| compound | space group | case | method | result |
|---|---|---|---|---|
| sodium bismuth indium oxide (NaBi2InO6) | P3 | element: Bi | r2SCAN, harmonic | frequency of the lowest-lying optic mode at the Brillouin-zone centre (r²SCAN, imaginary taken as negative) 44 cm^-1; highest Γ-point phonon frequency without LO-TO splitting (r2SCAN) 671 cm^-1; r2SCAN minimum phonon frequency ω_min over cell-doubling modes (< 0 if imaginary) 24 cm^-1; frequency of the most unstable phonon mode from r2SCAN (negative, or 0 if all modes are stable) 0 cm^-1; highest lattice vibrational frequency from the r2SCAN meta-GGA 674 cm^-1; r2SCAN phonon frequency averaged over all modes 283 cm^-1 |
| AlI2Br | C2/m | - | r2SCAN+rVV10, harmonic | frequency of the lowest-lying optic mode at the Brillouin-zone centre (r²SCAN, imaginary taken as negative) 23 cm^-1; highest Γ-point phonon frequency without LO-TO splitting (r2SCAN) 412 cm^-1; r2SCAN minimum phonon frequency ω_min over cell-doubling modes (< 0 if imaginary) 16 cm^-1; frequency of the most unstable phonon mode from r2SCAN (negative, or 0 if all modes are stable) 0 cm^-1; highest lattice vibrational frequency from the r2SCAN meta-GGA 441 cm^-1; r2SCAN phonon frequency averaged over all modes 138 cm^-1 |
| lithium platinum hydride (LiPtH) | P4/mmm | element: H | r2SCAN, harmonic | frequency of the lowest-lying optic mode at the Brillouin-zone centre (r²SCAN, imaginary taken as negative) 333 cm^-1; highest Γ-point phonon frequency without LO-TO splitting (r2SCAN) 1400 cm^-1; r2SCAN minimum phonon frequency ω_min over cell-doubling modes (< 0 if imaginary) 75 cm^-1; frequency of the most unstable phonon mode from r2SCAN (negative, or 0 if all modes are stable) 0 cm^-1; highest lattice vibrational frequency from the r2SCAN meta-GGA 1570 cm^-1; r2SCAN phonon frequency averaged over all modes 491 cm^-1 |
| BaSn5 intermetallic | P6/mmm | - | r2SCAN, harmonic | frequency of the lowest-lying optic mode at the Brillouin-zone centre (r²SCAN, imaginary taken as negative) 31 cm^-1; highest Γ-point phonon frequency without LO-TO splitting (r2SCAN) 137 cm^-1; r2SCAN minimum phonon frequency ω_min over cell-doubling modes (< 0 if imaginary) 10 cm^-1; frequency of the most unstable phonon mode from r2SCAN (negative, or 0 if all modes are stable) 0 cm^-1; highest lattice vibrational frequency from the r2SCAN meta-GGA 141 cm^-1; r2SCAN phonon frequency averaged over all modes 76 cm^-1 |
| cobalt nickel beryllium boride (Co2NiBe2B) | Cmcm | element: Ni | r2SCAN, harmonic | frequency of the lowest-lying optic mode at the Brillouin-zone centre (r²SCAN, imaginary taken as negative) 167 cm^-1; highest Γ-point phonon frequency without LO-TO splitting (r2SCAN) 582 cm^-1; r2SCAN minimum phonon frequency ω_min over cell-doubling modes (< 0 if imaginary) 118 cm^-1; frequency of the most unstable phonon mode from r2SCAN (negative, or 0 if all modes are stable) 0 cm^-1; highest lattice vibrational frequency from the r2SCAN meta-GGA 584 cm^-1; r2SCAN phonon frequency averaged over all modes 366 cm^-1 |
| potassium niobium tungsten oxide (KNbWO6) | Ima2 | - | r2SCAN, harmonic | frequency of the lowest-lying optic mode at the Brillouin-zone centre (r²SCAN, imaginary taken as negative) -12 cm^-1; highest Γ-point phonon frequency without LO-TO splitting (r2SCAN) 972 cm^-1; r2SCAN minimum phonon frequency ω_min over cell-doubling modes (< 0 if imaginary) 12 cm^-1; frequency of the most unstable phonon mode from r2SCAN (negative, or 0 if all modes are stable) -12 cm^-1; highest lattice vibrational frequency from the r2SCAN meta-GGA 979 cm^-1 |
| Na4Zn3Ni9O16 | P-1 | - | r2SCAN, harmonic | frequency of the lowest-lying optic mode at the Brillouin-zone centre (r²SCAN, imaginary taken as negative) 108 cm^-1; highest Γ-point phonon frequency without LO-TO splitting (r2SCAN) 586 cm^-1; r2SCAN minimum phonon frequency ω_min over cell-doubling modes (< 0 if imaginary) 70 cm^-1; frequency of the most unstable phonon mode from r2SCAN (negative, or 0 if all modes are stable) 0 cm^-1; highest lattice vibrational frequency from the r2SCAN meta-GGA 618 cm^-1; r2SCAN phonon frequency averaged over all modes 330 cm^-1 |
| Pt2ZrIn intermetallic | Fm-3m | - | r2SCAN, harmonic | frequency of the lowest-lying optic mode at the Brillouin-zone centre (r²SCAN, imaginary taken as negative) 35 cm^-1; highest Γ-point phonon frequency without LO-TO splitting (r2SCAN) 164 cm^-1; r2SCAN minimum phonon frequency ω_min over cell-doubling modes (< 0 if imaginary) -33 cm^-1; most negative phonon frequency at the r²SCAN level (negative denotes imaginary, 0 if there are no imaginary modes) -38 cm^-1; highest lattice vibrational frequency from the r2SCAN meta-GGA 194 cm^-1 |
| K3BaSbTe | P-6m2 | element: Ba | r2SCAN, harmonic | frequency of the lowest-lying optic mode at the Brillouin-zone centre (r²SCAN, imaginary taken as negative) 47 cm^-1; highest Γ-point phonon frequency without LO-TO splitting (r2SCAN) 141 cm^-1; r2SCAN minimum phonon frequency ω_min over cell-doubling modes (< 0 if imaginary) 10 cm^-1; frequency of the most unstable phonon mode from r2SCAN (negative, or 0 if all modes are stable) 0 cm^-1; highest lattice vibrational frequency from the r2SCAN meta-GGA 150 cm^-1; r2SCAN phonon frequency averaged over all modes 83 cm^-1 |
| Hf8Pd7BeSn8 intermetallic | F-43m | element: Sn | r2SCAN, harmonic | frequency of the lowest-lying optic mode at the Brillouin-zone centre (r²SCAN, imaginary taken as negative) 77 cm^-1; highest Γ-point phonon frequency without LO-TO splitting (r2SCAN) 393 cm^-1; r2SCAN minimum phonon frequency ω_min over cell-doubling modes (< 0 if imaginary) 49 cm^-1; frequency of the most unstable phonon mode from r2SCAN (negative, or 0 if all modes are stable) 0 cm^-1; highest lattice vibrational frequency from the r2SCAN meta-GGA 393 cm^-1; r2SCAN phonon frequency averaged over all modes 144 cm^-1 |
| ThTe | Pm-3m | - | r2SCAN+rVV10, harmonic | frequency of the lowest-lying optic mode at the Brillouin-zone centre (r²SCAN, imaginary taken as negative) 117 cm^-1; highest Γ-point phonon frequency without LO-TO splitting (r2SCAN) 117 cm^-1; r2SCAN minimum phonon frequency ω_min over cell-doubling modes (< 0 if imaginary) 76 cm^-1; frequency of the most unstable phonon mode from r2SCAN (negative, or 0 if all modes are stable) 0 cm^-1; highest lattice vibrational frequency from the r2SCAN meta-GGA 132 cm^-1; r2SCAN phonon frequency averaged over all modes 102 cm^-1 |
| K2TaSbO6 | Fm-3m | element: Sb | r2SCAN, harmonic | frequency of the lowest-lying optic mode at the Brillouin-zone centre (r²SCAN, imaginary taken as negative) 155 cm^-1; highest Γ-point phonon frequency without LO-TO splitting (r2SCAN) 887 cm^-1; r2SCAN minimum phonon frequency ω_min over cell-doubling modes (< 0 if imaginary) 106 cm^-1; frequency of the most unstable phonon mode from r2SCAN (negative, or 0 if all modes are stable) 0 cm^-1; highest lattice vibrational frequency from the r2SCAN meta-GGA 887 cm^-1; r2SCAN phonon frequency averaged over all modes 341 cm^-1 |
| RhIrCuSn | F-43m | element: Sn | r2SCAN, harmonic | frequency of the lowest-lying optic mode at the Brillouin-zone centre (r²SCAN, imaginary taken as negative) 147 cm^-1; highest Γ-point phonon frequency without LO-TO splitting (r2SCAN) 205 cm^-1; r2SCAN minimum phonon frequency ω_min over cell-doubling modes (< 0 if imaginary) 67 cm^-1; frequency of the most unstable phonon mode from r2SCAN (negative, or 0 if all modes are stable) 0 cm^-1; highest lattice vibrational frequency from the r2SCAN meta-GGA 231 cm^-1; r2SCAN phonon frequency averaged over all modes 150 cm^-1 |
| lithium thulium oxide (LiTmO2) | I4_1/amd | - | r2SCAN, harmonic | frequency of the lowest-lying optic mode at the Brillouin-zone centre (r²SCAN, imaginary taken as negative) 120 cm^-1; highest Γ-point phonon frequency without LO-TO splitting (r2SCAN) 526 cm^-1; r2SCAN minimum phonon frequency ω_min over cell-doubling modes (< 0 if imaginary) 67 cm^-1; frequency of the most unstable phonon mode from r2SCAN (negative, or 0 if all modes are stable) 0 cm^-1; highest lattice vibrational frequency from the r2SCAN meta-GGA 700 cm^-1; r2SCAN phonon frequency averaged over all modes 301 cm^-1 |